Computed values

Compound & Symmetry & Theory & Remark & Result \\
\hline
B$_{2}$FeMn$_{4}$P & I4/mcm & r2SCAN meta-GGA & - & cell volume per atom 10.0 Å³/atom \\
BaLi$_{4}$Sr & P6$_{3}$mc & r2SCAN meta-GGA & - & magnetization M 0.00 μB/atom \\
montroydite (HgO) & Pnma & HSE06 hybrid DFT & - & calculated minimum direct energy gap 2.92 eV \\
Cs$_{2}$F$_{6}$HgSi & Fm$\bar{3}$m & r2SCAN meta-GGA & - & heat of formation -3.02 eV per atom \\
PrRuTcO6 & P312 & r2SCAN meta-GGA & 4f levels left out & calculated bandgap 0.37 eV \\
MnPtBeGa & I-4m2 & r2SCAN meta-GGA & - & heat of formation -0.44 eV per atom \\
CaFeGeO$_{5}$ & C2/c & r2SCAN meta-GGA & - & cell volume per atom 11.6 Å³/atom \\
CdEuO$_{2}$ & R$\bar{3}$m & r2SCAN meta-GGA & - & heat of formation -2.12 eV per atom \\
Fe$_{2}$Si$_{2}$Th & Fmmm & r2SCAN meta-GGA & - & calculated bandgap 0.00 eV \\
FeMnO$_{4}$ & Pmn2$_{1}$ & r2SCAN+U & - & heat of formation -1.50 eV per atom \\
BaMg$_{2}$Rh$_{2}$ & I4/mmm & r2SCAN meta-GGA & - & cell volume per atom 22.0 Å³/atom \\
BFeO$_{4}$Pb & Pnma & r2SCAN+U & - & maximum on-site magnetic moment 3.95 Bohr magnetons; μ$_{0M}$ 0.00 T; energy of the lowest non-ferromagnetic order relative to the ferromagnetic state -39 meV per magnetic atom \\